Calculated properties

strontium iodide [Fm-3m] was studied in DFT-PBEsol, where its Poisson's ratio (Hill average) equals 0.353, its longitudinal speed of sound in a polycrystal equals 2.793 km/s, its transverse speed of sound in a polycrystal equals 1.332 km/s and its elastic Debye temperature equals 129.1 K.
Within DFT (LDA), WMoGe$_2$Si$_2$ [Cmmm] is found to have a density of states within about 0.2 eV of the Fermi level of 0.178 states/eV per atom.